Computed values

Task: estimate the SevenNet-0 (machine-learned potential) result for MoRu2Ni2 in No. 107.
Answer: elastic stiffness constant C44 85.47 GPa, Hill-averaged Poisson ratio 0.431, longitudinal wave velocity of the polycrystalline aggregate 5.718 km/s, polycrystalline transverse sound velocity 1.985 km/s and Debye temperature from elastic constants 285.1 K